Simulation summary

| Crystal | Symmetry | Case | Method | Remark | E<sub>form</sub> [eV] |
|---|---|---|---|---|---|
| tetragonal MgCdO<sub>2</sub> | I-42d | V<sub>Mg</sub> (q = 0) defect, 32-atom supercell, referenced to the pure elements | r²SCAN-L | doubtful: it includes the strain energy of another functional's geometry | 8.76 |
| monoclinic HfZr<sub>6</sub>N<sub>7</sub> | C2/m | V<sub>N</sub> (q = 0) defect (site 4 of 4), 28-atom supercell, referenced to the pure elements | r²SCAN | - | 3.52 |
| hexagonal Zr<sub>2</sub>TiNbN<sub>4</sub> | P-6m2 | Zr<sub>Nb</sub> (q = 0) defect, 72-atom supercell, referenced to the pure elements | SevenNet-l3i5 (machine-learned potential) | - | -0.48 |
| hexagonal Mg<sub>3</sub>PtPd<sub>2</sub>Zn<sub>3</sub> | P-62m | Zn<sub>Pd</sub> (q = 0) defect, 27-atom supercell, referenced to the pure elements | r²SCAN | - | 1.18 |
| ScPt12Sn3 | P4/mmm | neutral H interstitial, 32-atom cell, from the pure elements | PET-MAD-S 1.6 (machine-learned potential) | - | 0.69 |
| trigonal In<sub>4</sub>Se<sub>3</sub>S | P-3m1 | V<sub>Se</sub> (q = 0) defect (site 1 of 3), 48-atom supercell, referenced to the pure elements | SevenNet-l3i5+D3(BJ) (machine-learned potential) | - | 2.03 |
| tetragonal IrCo<sub>2</sub>Ni | I-4m2 | V<sub>Co</sub> (q = 0) defect (site 1 of 2), 32-atom supercell, referenced to the pure elements | GGA-PBEsol | - | 1.88 |
| Hf5Ru6Sn | Immm | neutral Hf vacancy (site 3 of 3), 24-atom cell, from the pure elements | BEEF-vdW | doubtful: it includes the strain energy of another functional's geometry | 4.65 |
| orthorhombic MgHg<sub>3</sub>Te<sub>4</sub> | Pmn2<sub>1</sub> | V<sub>Te</sub> (q = 0) defect (site 1 of 3), 32-atom supercell, referenced to the pure elements | HSE | - | 1.74 |
| orthorhombic ZrTiAs<sub>2</sub>Te<sub>2</sub> | Imm2 | V<sub>Ti</sub> (q = 0) defect, 30-atom supercell, referenced to the pure elements | PET-OMat-S (machine-learned potential) | - | 3.71 |
| monoclinic Fe<sub>2</sub>Pt<sub>5</sub>Pd<sub>5</sub> | C2/m | Fe<sub>Pt</sub> (q = 0) defect (next to 2 Fe, 7 Pd and 3 Pt), 36-atom supercell, referenced to the pure elements | TM | doubtful: it includes the strain energy of another functional's geometry | 0.08 |
| tetragonal NaCd<sub>2</sub>GaO<sub>4</sub> | I-42m | V<sub>O</sub> (q = 0) defect, 40-atom supercell, referenced to the pure elements | HSE | doubtful: it includes the strain energy of another functional's geometry | 3.40 |
| Hf4Zr4CN7 | Cm | neutral Zr vacancy (site 3 of 4), 48-atom cell, from the pure elements | MACE-MPA-0 (machine-learned potential) | - | 2.58 |
| TiMo2Al8 | Cm | neutral Al vacancy (site 3 of 8), 33-atom cell, from the pure elements | r²SCAN | - | 1.93 |
| La3Ni2N3P2 | I4/mmm | neutral N interstitial, 50-atom cell, from the pure elements | GGA-PBEsol | - | 0.23 |
| cubic Ti<sub>3</sub>Ga | Pm-3n | Ti<sub>Ga</sub> (q = 0) defect, supercell size: 32 atoms, chemical potential limit: Ti-rich | r²SCAN+D3(BJ) | - | 0.51 |
| Ca2LaSe3 | P-3m1 | neutral B interstitial, 24-atom cell, from the pure elements | r²SCAN+D3(BJ) | doubtful: it includes the strain energy of another functional's geometry | 2.90 |
| Mg2Nb2O7 | P-1 | neutral Mg-on-Nb antisite (6-fold site), 44-atom cell, from the pure elements | mBEEF | doubtful: it includes the strain energy of another functional's geometry | 7.79 |
| hexagonal ZrRh<sub>3</sub>Ge<sub>2</sub> | P6<sub>3</sub>/mmc | Ge<sub>Rh</sub> (q = 0) defect (11-fold site), 36-atom supercell, referenced to the pure elements | mBEEF | doubtful: it includes the strain energy of another functional's geometry | 2.29 |
| trigonal Pt<sub>3</sub>Au<sub>2</sub> | P-3m1 | C<sub>i</sub> (q = 0) defect, supercell size: 35 atoms, chemical potential limit: Au-rich | BLYP | doubtful: it includes the strain energy of another functional's geometry | 1.74 |
| monoclinic Mg<sub>2</sub>InAl<sub>3</sub>O<sub>8</sub> | C2/m | V<sub>Mg</sub> (q = 0) defect, 28-atom supercell, referenced to the pure elements | GGA-PBEsol | - | 8.45 |
| monoclinic Y<sub>4</sub>SbBi<sub>3</sub> | P2/c | V<sub>Sb</sub> (q = 0) defect, 32-atom supercell, referenced to the pure elements | r²SCAN | - | 3.73 |
| monoclinic Sc<sub>3</sub>ZrO<sub>6</sub> | P2<sub>1</sub>/m | V<sub>Sc</sub> (q = 0) defect (site 1 of 3), 40-atom supercell, referenced to the pure elements | SevenNet-0 (machine-learned potential) | - | 1.87 |
| PuPd2Si2 | Fmmm | neutral Si vacancy, 30-atom cell, from the pure elements | SevenNet-l3i5 (machine-learned potential) | - | 0.89 |
| rhombohedral Sr<sub>4</sub>CaAl<sub>9</sub> | R-3m | Ca<sub>i</sub> (q = 0) defect, 28-atom supercell, referenced to the pure elements | GGA-PBEsol | - | 0.46 |
| In2GaAs3 | P21 | neutral As interstitial, 24-atom cell, from the pure elements | PET-OMat-S+D3(BJ) (machine-learned potential) | - | 2.07 |
| cubic Mg<sub>2</sub>NiAg | Fm-3m | V<sub>Ag</sub> (q = 0) defect, 32-atom supercell, referenced to the pure elements | r²SCAN | - | 0.61 |
| rhombohedral Ga<sub>8</sub>P<sub>3</sub>As<sub>5</sub> | R3m | V<sub>As</sub> (q = 0) defect (site 3 of 5), 48-atom supercell, referenced to the pure elements | GGA-PBEsol | - | 3.09 |
| cubic ScCu<sub>5</sub> | F-43m | V<sub>Sc</sub> (q = 0) defect, supercell size: 48 atoms, chemical potential limit: Cu-rich | MACE-MPA-0 (machine-learned potential) | - | 1.94 |
| Zr7C2N5 | P-1 | neutral Zr vacancy (next to 6 N), 28-atom cell, from the pure elements | r²SCAN | - | 3.17 |
| orthorhombic MgCd<sub>3</sub>O<sub>4</sub> | Cmmm | V<sub>Cd</sub> (q = 0) defect (site 1 of 2), 32-atom supercell, referenced to the pure elements | HSE | doubtful: it includes the strain energy of another functional's geometry | 4.57 |
| Ta5W2VC8 | Cm | neutral C vacancy (next to 6 Ta), 48-atom cell, from the pure elements | GGA-PBEsol | - | 0.49 |